Calculations on In substituting for Ir in CaIrO3 (Cmcm) (1 in 6) with PBEsol yield a substitutional energy of -1.32 eV.
With PET-OMat-S (machine-learned potential), we obtain for Sc4TeSe3 (Pm-3m) a Debye temperature derived from elastic moduli of 273.9 K.
Calculations on the $\mathrm{Si_{Co}}$ defect in cobalt metal (Fm-3m, No. 225) (1 of 27 replaced) with HSE06 (remark: doubtful) yield a net magnetic moment of the simulation cell (spin only) of 46.85 Bohr magnetons.
With N12, we obtain for Hg4Zn4SeSTe6 (P1) a formation energy of -0.27 eV per atom.
Calculations on Ir substituting for In in hexagonal InGaO3 (P63/mmc) (1 in 8) with LDA yield a computed width of the largest electronic gap close to E$_{F}$ of 1.442 eV and a computed E$_{LUMO}$ − E$_{HOMO}$ of 0.000 eV. When undoped InGaO3 (β-Ga2O3 type, C2/m) is measured, the band gap is 3.3 eV (approximate).
Calculations on CoIn$_{2}$(100) surface (Fddd, No. 70) (3.9 Å thick layer) with MACE-MPA-0 (machine-learned potential) yield a surface energy per unit area of 0.88 J/m^2.
With HSE06, we obtain for a thin (100)-oriented layer of WMoCr (about 9 Å thick, orientation given in the ordered crystal's axes, with vanadium in place of the outermost chromium) a work function Φ of 3.94 eV.
Calculations on KNa$_{2}$YBr$_{3}$Cl$_{3}$ (P1, No. 1) with mTASK yield a computed band-gap energy of 6.83 eV.
With vdW-DF-cx, we obtain for Pd$_{3}$Ni(100) surface (I4/mmm, No. 139) (3.8 Å thick layer) a net magnetic moment μ of 0.46 μB per atom.
With HSE06, we obtain for the neutral $\mathrm{V_{Te}}$ defect in Pb$_{2}$CdSeTe$_{2}$ (P-3m1, No. 164) (24-site supercell, all Δμ = 0 relative to the elemental phases) an E$_{form}$ of 2.09 eV.
Calculations on ordered W$_{0.625}$Mo$_{0.375}$(10-10) surface (R32, No. 155) (8.2 Å thick layer) with HISS (remark: doubtful: it includes the strain energy of another functional's geometry) yield a surface energy per unit area of 4.05 J/m^2.
Calculations on the neutral $\mathrm{V_{Ni}}$ defect (site 5 of 8) in FePtPd$_{2}$Ni$_{12}$ (Pmm2, No. 25) (32-site supercell, all Δμ = 0 relative to the elemental phases) with r2SCAN+rVV10 (remark: doubtful: it includes the strain energy of another functional's geometry) yield an E$_{form}$ of 1.16 eV.